Calculated properties

orthorhombic FeO4Rb2 (space group #62)
functional: HSE06
calculated VBM–CBM gap: 3.57 eV

tetragonal AgFPbS (space group #129)
functional: HSE06
calculated VBM–CBM gap: 2.18 eV